{"formula": "Ru(cyclo[CH2CHCHCHCHCH])(CO)3 adsorbed on Ru/Si-terminated CsCl-type RuSi(110)", "xc": "rev-vdW-DF2", "smallest bond length between Ru of the adsorbate and Si of the surface [Å]": 2.29, "shortest Ru-Ru bond length at the adsorbate/surface interface [Å]": 2.80, "smallest bond length between C of the adsorbate and Ru of the surface [Å]": 1.96, "maximum C-C bond length within the adsorbate [Å]": 1.54, "maximum Ru–C bond distance in the adsorbate [Å]": 2.25, "maximum C–O bond distance in the adsorbate [Å]": 1.18}